Computed values

HSE06 hybrid DFT run on Si, N–S defect pair (N_Si–S_Si), charge 0, spin 1/2, about C3v symmetry, nucleus: Si with 4 Si at 2.36 to 2.37 Å, 5.92 Å from the atom with the most spin, mean of 6 alike (remark: the cell is far too small for this state; sensitive to the k-mesh; the isotropic part lacks core polarization) finished: ²⁹Si isotropic hyperfine coupling constant = -16.4 MHz, ²⁹Si anisotropic HFCC A_aniso (A∥ = A_iso + 2A_aniso) = -0.43 MHz
HSE06 hybrid DFT run on beta-Si3N4, Tc-on-Si substitution, charge +1, spin 1, about Cs symmetry, nucleus: Si with 4 N at 1.72 to 1.73 Å, 3.0 Å from the atom with the most spin, mean of 2 alike (remark: the isotropic part lacks core polarization) finished: ²⁹Si isotropic hyperfine coupling constant = -7.53 MHz, ²⁹Si anisotropic HFCC A_aniso (A∥ = A_iso + 2A_aniso) = -1.10 MHz
r²SCAN on HSE06 geometries run on 4H-SiC, F–Sc defect pair (F_C–Sc_Si), 4H polytype, charge +1, spin 1/2, on the hexagonal site of C and the quasi-cubic site of Si, about Cs symmetry, nucleus: Si with 3 C at 1.85 to 1.86 Å, with the most spin (remark: the isotropic part lacks core polarization) finished: ²⁹Si isotropic hyperfine coupling constant = -247 MHz, ²⁹Si anisotropic HFCC A_aniso (A∥ = A_iso + 2A_aniso) = -59.5 MHz
r²SCAN on HSE06 geometries run on zircon-type HfSiO4, Si–vacancy defect pair (Si_Hf–V_Hf), charge -1, spin 1/2, about C1 symmetry, nucleus: Si with 4 O at 1.59 to 1.67 Å, part of the defect, 3.94 Å from the atom with the most spin (remark: the isotropic part lacks core polarization) finished: ²⁹Si isotropic hyperfine coupling constant = 0.03 MHz, ²⁹Si anisotropic HFCC A_aniso (A∥ = A_iso + 2A_aniso) = -0.20 MHz
HSE06 hybrid DFT run on α-quartz SiO2, Hg-on-Si substitution, charge -1, spin 1/2, about C2 symmetry, nucleus: Si with 4 O at 1.58 to 1.64 Å, 3.38 Å from the atom with the most spin, mean of 2 alike (remark: the isotropic part lacks core polarization) finished: ²⁹Si isotropic hyperfine coupling constant = 7.29 MHz, ²⁹Si anisotropic HFCC A_aniso (A∥ = A_iso + 2A_aniso) = -1.30 MHz
r²SCAN on HSE06 geometries run on zinc-blende SiGe, Fe-on-Si substitution, an ordered alloy, charge 0, spin 2, about C3v symmetry, nucleus: Si with 4 Ge at 2.40 to 2.42 Å, 3.88 Å from the atom with the most spin, mean of 3 alike (remark: a mean over unlike nuclei or directions; the isotropic part lacks core polarization) finished: ²⁹Si isotropic hyperfine coupling constant = -3.30 MHz, ²⁹Si anisotropic HFCC A_aniso (A∥ = A_iso + 2A_aniso) = -0.20 MHz